First-principles data

a stack of two Cu2As4S3Cl2 monolayers was studied in r²SCAN+rVV10 (remark: this method failed a lab check: normal stiffness), where its k_n equals 63.6 GPa/nm. the Co3Cu/HfO2 interface was studied in r²SCAN with HSE06 band edges (remark: a learned potential made the glass; doubtful), where its hole injection barrier equals 3.66 eV.